Simulation summary

## clean ruthenium (0001) surface, tricarbonyl(trimethylenemethane)ruthenium adsorbed on a full inhibitor layer of 3-hexyne (bound by hexyne → C6H9* + ½ H2; 3.2 per nm²), 1.57 nm² cell
r2SCAN+rVV10 results
shortest distance from the molecule's H to an inhibitor's H: 2.21 Å
height of the precursor's Ru above the undisturbed layer's top heavy atom: 2.8 Å
net Bader charge of the adsorbed molecule: -0.02 e